[transition-state theory on ωB97M-V//r2SCAN+rVV10] amorphous SiO2 with 4.1 OH per nm², MoO2Cl2 adsorbed on a full inhibitor layer of pivalic acid (bound by tBuCOOH + OH* → C5H9O2* + H2O; 2.8 per nm²), less one molecule per cell,, 1.45 nm² cell, gas at 10 Pa (remark: not checked against measurements; one patch of a glass that a learned potential made; the slab has a lower form; with estimated vibrations): log10(θ) at adsorption-desorption equilibrium for the intact molecule, 400 °C, reactions ignored = -8.7
[transition-state theory on r2SCAN+rVV10] bare W(110), diethyl sulfide adsorbed, 1.13 nm² cell, gas at 10 Pa: log10(θ) at adsorption-desorption equilibrium for the intact molecule, 250 °C, reactions ignored = 0.0
[transition-state theory on r2SCAN+rVV10] bare (0001) face of ruthenium, (cyclopentadienyl)tris(dimethylamido)hafnium adsorbed on a full inhibitor layer of diethyl sulfide (bound by Et2S → C2H5S* + C2H5*; 2.5 per nm²), at a gas pressure of 10 Pa, in a 1.57 nm² simulation cell (remark: not checked against measurements; with estimated vibrations): log10(θ) at adsorption-desorption equilibrium for the intact molecule, 250 °C, reactions ignored = -7.5
[transition-state theory on optB88-vdW//r2SCAN+rVV10] bare (110) face of molybdenum, MoOCl4 adsorbed on a full inhibitor layer of aniline (bound by aniline → C6H6N* + ½ H2; 2.6 per nm²), less one molecule per cell,, at a gas pressure of 10 Pa, in a 1.54 nm² simulation cell (remark: not checked against measurements; with estimated vibrations): log10(θ) at adsorption-desorption equilibrium for the intact molecule, 400 °C, reactions ignored = 0.0
[transition-state theory on r2SCAN+rVV10] bare Cu(111), bis(cyclopentadienyl)cobalt adsorbed on a full inhibitor layer of acetic acid (bound by AcOH → C2H3O2* + ½ H2; 6.7 per nm²), 1.48 nm² cell, gas at 10 Pa (remark: not checked against measurements; with estimated vibrations): log10(θ) at adsorption-desorption equilibrium for the intact molecule, 250 °C, reactions ignored = -9.1
[transition-state theory on rev-vdW-DF2//r2SCAN+rVV10] a-Si3N4 with 4.3 NH2/nm² and 4.3 NH/nm², Mo(CO)6 adsorbed on a full inhibitor layer of trichloro(propyl)silane (bound by Si(nPr)Cl3 + H* → SiC3H7Cl2* + HCl; 2.6 per nm²), at a gas pressure of 10 Pa, in a 1.16 nm² simulation cell (remark: not checked against measurements; one patch of a glass that a learned potential made; the slab has a lower form; with estimated vibrations): log10(θ) at adsorption-desorption equilibrium for the intact molecule, 250 °C, reactions ignored = -8.3
[transition-state theory on rev-vdW-DF2//r2SCAN+rVV10] bare amorphous HfO2, butanethiol adsorbed, 1.19 nm² cell, gas at 10 Pa (remark: this method missed its lab check on desorption; one patch of a glass that a learned potential made): log10(θ) at adsorption-desorption equilibrium for the intact molecule, 250 °C, reactions ignored = -0.7
[transition-state theory on r2SCAN+rVV10] bare TiN(100), H2 adsorbed on a full inhibitor layer of pyridine (bound by pyridine → C5H4N* + ½ H2; 4.5 per nm²), 1.78 nm² cell, gas at 10 Pa (remark: this method missed its lab check on layers' densities and losses): log10(θ) at adsorption-desorption equilibrium for the intact molecule, 250 °C, reactions ignored = -8.9